Simulation summary

C₂H₄/Si(110):H, with each top-layer Si bonded to a single H, coverage 0.80 per nm², intact by r2SCAN+rVV10 (remark: at best metastable, as a reacted form is lower in r2SCAN+rVV10) → shortest adsorbate-surface C(ads)···Si(surf) contact (non-bonded) 3.80 Å, largest Δr(C–H) upon adsorption 0.001 Å, largest change in carbon-carbon bond length on adsorption 0.000 Å